Calculated properties

When HgSeSnTe (Pmc21, No. 26) is calculated with rVV10 (remark: doubtful), the avg. NN distance at the Hg site (3 neighbors) is 2.961 angstrom.